Compound; Symmetry; Functional; ρ [g/cm³]; Mean nearest-neighbour distance [angstrom]; a [angstrom]; Length of lattice vector b [angstrom]; Lattice parameter c [angstrom]; Mean W-site bond distance (CN = 12) [angstrom]
Mo2WAl9 intermetallic; Fmmm; r²SCAN; 5.729; 2.629; 5.325; 8.294; 16.24; 2.785